Simulation summary

Sc2HfIr3 [P4/mmm], (110) surface, 8.8 Å slab by LDA (remark: doubtful: it includes the strain energy of another functional's geometry) -> specific surface energy 2.4 J/m2
Rh4InSn6 [I-42m], (001) surface, 14.5 Å slab by HSE06 (remark: doubtful: it includes the strain energy of another functional's geometry) -> specific surface energy 1.1 J/m2
YSc2Cu [Cmcm], (110) surface, 12.7 Å slab by PBEsol -> specific surface energy 1.4 J/m2
Cs2Ga2As2O [C2/m], (110) surface, 7.6 Å film by LDA (remark: doubtful: it includes the strain energy of another functional's geometry) -> specific surface energy 0.4 J/m2
BaRu2Ge2 [Fddd], (010) surface, 15.7 Å slab by PBEsol -> specific surface energy 1.6 J/m2
Au5Ag2In3 [C2/c], (001) surface, 7.7 Å film by r2SCAN+SOC (remark: doubtful: it includes the strain energy of another functional's geometry) -> specific surface energy 0.8 J/m2
BaAu2GaAl [I-4m2], (100) surface, 4.5 Å film by PBEsol -> specific surface energy 0.9 J/m2
Sr3V2O8 [C2], (100) surface, 8.7 Å slab by PBEsol -> specific surface energy 0.7 J/m2
Ru4CoAl5 [P4/mmm], (110) surface, 6.3 Å film by PBEsol -> specific surface energy 2.5 J/m2
BaMn3As3 [P63/m], (0001) surface, 6.1 Å slab by MACE-MPA-0 (machine-learned potential) -> specific surface energy 0.9 J/m2
AgInTe2 [Pna21], (010) surface, 9.1 Å slab by LDA (remark: doubtful: it includes the strain energy of another functional's geometry) -> specific surface energy 0.4 J/m2
BaIr2As2 [I4/mmm], (100) surface, 8.1 Å film by HSE06 (remark: doubtful: it includes the strain energy of another functional's geometry) -> specific surface energy 0.8 J/m2
Ti3Sb [I4/mcm], (100) surface, 10.4 Å slab by HSE06 (remark: doubtful: it includes the strain energy of another functional's geometry) -> specific surface energy 1.6 J/m2
U2SbAsSe2 [P21/m], (010) surface, 8.0 Å slab by LDA (remark: doubtful: it includes the strain energy of another functional's geometry) -> specific surface energy 1.2 J/m2
C54 TiGe2 [Fddd], (110) surface, 8.6 Å film by HSE12 (remark: doubtful: it includes the strain energy of another functional's geometry) -> specific surface energy 1.8 J/m2
MgLa2HfO6 [R-3], (11-20) surface, 11.4 Å film by r2SCAN (remark: doubtful: the reference from which the result counts may be unsound) -> specific surface energy 1.2 J/m2
LaAuAl [Imm2], (100) surface, 4.6 Å slab by HSE06 (remark: doubtful: it includes the strain energy of another functional's geometry) -> specific surface energy 1.2 J/m2
ScAuSnS2Se [Cmcm], (010) surface, 21.0 Å slab by HSE06 -> specific surface energy 0.2 J/m2
HfZrAuAg [P4mm], (110) surface, 12.2 Å slab by HSE06 (remark: doubtful: it includes the strain energy of another functional's geometry) -> specific surface energy 1.6 J/m2
Mg2LaAu4Zn [R-3m], (10-10) surface, 3.9 Å slab by HSE06 (remark: doubtful: it includes the strain energy of another functional's geometry) -> specific surface energy 1.0 J/m2
SrP2 [P21/c], (001) surface, 8.9 Å slab by vdW-DF3-opt2 (remark: doubtful: it includes the strain energy of another functional's geometry) -> specific surface energy 0.8 J/m2
Ti2TaCo3 [P4/mmm], (101) surface, 8.2 Å slab by EAM (force field) -> specific surface energy 2.0 J/m2
Co2Si [Pnma], (110) surface, 7.3 Å film by r2SCAN -> specific surface energy 2.4 J/m2
Ti2V3Si4 [P21/c], (010) surface, 6.4 Å slab by r2SCAN -> specific surface energy 2.7 J/m2